formula  space group  case  functional  remark  result
WC  P$\bar{6}$m2  freestanding (0001) thin film (t = 1.28 nm), 9 atomic layers, W-terminated on both sides, ordered O adlayer of 6.8 atoms/nm² on the top surface  PBEsol on rescaled r2SCAN geometries  this method missed its lab check on elements' work functions  average work function of the top and bottom surfaces 5.23 eV
NbP  I41md  free-standing 0.66 nm thick (112) film, 6 atomic layers, unlike faces with the top one Nb-terminated, with 3.4 H atoms/nm² adsorbed in an ordered layer on the top face  RPBE on rescaled r2SCAN geometries  this method missed its lab check on elements' work functions  average work function of the top and bottom surfaces 4.10 eV
adsorbed CN layer on ZrAl$_{3}$(110) (D0₂₃ structure, Al-terminated)  -  lateral cell area: 1.47 nm²  rev-vdW-DF2  the surface itself rearranges  Φ(θ = 4.1 nm⁻²) 4.65 eV; Φ(θ = 6.8 nm⁻²) 4.63 eV; Φ(θ = 8.2 nm⁻²) 4.71 eV
NbSi$_{2}$  P6$_{2}$22  free-standing [0001] NW (diameter 0.87 nm), 27 atoms/cell, cell formula Nb$_{9}$Si$_{18}$  DFT-r2SCAN  this method missed its lab check on elements' work functions; partly reconstructed from the ideal cut; magnetic here, unlike the bulk, perhaps spuriously  work function 4.24 eV
Br-covered W(110) at a coverage of 14.2 Br atoms/nm², starting from the clean surface  -  A = 0.85 nm² per surface cell  r2SCAN+rVV10  a rebuilt layer, which a real surface needn't reach; this method missed its lab check on level shifts  work function 5.33 eV; Φ(modified) − Φ(unmodified) 0.40 eV
VN(100), bare before modification, with each of 1.5 N per nm² replaced by 3 Cl  -  A = 0.67 nm² per surface cell  r2SCAN+rVV10  its electronic state is in doubt  work function 5.87 eV; Φ(modified) − Φ(unmodified) 2.23 eV
PdSi  Pnma  free-standing [100] NW (diameter 0.73 nm), 16 atoms/cell, cell formula Pd$_{8}$Si$_{8}$  DFT-r2SCAN  this method missed its lab check on elements' work functions; partly reconstructed from the ideal cut  work function 4.62 eV
Ti  P6$_{3}$/mmc  free-standing [10$\bar{1}$0] NW (diameter 0.59 nm), 8 atoms/cell  DFT-r2SCAN  this method missed its lab check on elements' work functions; partly reconstructed from the ideal cut; magnetic here, unlike the bulk, perhaps spuriously  work function 3.26 eV
O-covered Rh(111) at a coverage of 8.0 O atoms/nm², starting from the clean surface  -  A = 0.75 nm² per surface cell  RPBE//r2SCAN+rVV10  r2SCAN+rVV10 missed its lab check on level shifts; r2SCAN+rVV10's magnetism here may be an artefact  work function 5.89 eV; Φ(modified) − Φ(unmodified) 0.90 eV
an adlayer of MoO2 on Mo(321)  -  1.11 nm² cell  rev-vdW-DF2  -  Φ(θ = 4.5 nm⁻²) 4.92 eV; adsorbate Bader charge, averaged over the adlayer, at 4.5 adsorbates/nm² -1.41 e; Φ(θ = 5.4 nm⁻²) 5.13 eV; adsorbate Bader charge, averaged over the adlayer, at 5.4 adsorbates/nm² -1.39 e; Φ(θ = 8.1 nm⁻²) 6.04 eV; adsorbate Bader charge, averaged over the adlayer, at 8.1 adsorbates/nm² -0.75 e
HfN  Fm$\bar{3}$m  freestanding (100) thin film (t = 1.13 nm), 5-atomic-layer-thick film  RPBE on rescaled r2SCAN geometries  this method missed its lab check on elements' work functions  work function 2.11 eV
TaC  Fm$\bar{3}$m  free-standing [110] NW (diameter 1.27 nm), 36 atoms/cell, cell formula Ta$_{18}$C$_{18}$  RPBE on rescaled r2SCAN geometries  this method missed its lab check on elements' work functions  work function 4.46 eV
Br-covered Ir(100) at a coverage of 10.2 Br atoms/nm², starting from the clean surface  -  A = 1.18 nm² per surface cell  rev-vdW-DF2//r2SCAN+rVV10  r2SCAN+rVV10 missed its lab check on level shifts  work function 5.31 eV; Φ(modified) − Φ(unmodified) -0.50 eV
OsSi  Pm-3m  free-standing 0.44 nm diameter [111] nanowire, 6 atoms per repeat, as Os3Si3  DFT-r2SCAN  this method missed its lab check on elements' work functions; magnetic here, unlike the bulk, perhaps spuriously  work function 4.52 eV
initially bare CoSi2(111), ending in a Si-Co-Si trilayer, after adsorbing 8.2 O per nm²  -  1.10 nm² cell  r2SCAN+rVV10  a rebuilt layer, which a real surface needn't reach  work function 5.42 eV; Φ(modified) − Φ(unmodified) 0.09 eV
Cu$_{3}$Al  Pmmn  free-standing [001] NW (diameter 0.74 nm), 16-atom periodic unit of composition Al$_{4}$Cu$_{12}$, a shorter than b  DFT-r2SCAN  this method missed its lab check on elements' work functions  work function 4.51 eV